First-principles data

* MgO6SnTiZn (R3): SG4 (remark: doubtful: it includes the strain energy of another functional's geometry) mixing energy relative to Zn2TiSnO6 and Mg2TiSnO6 in the R3 structure -8.656 meV/atom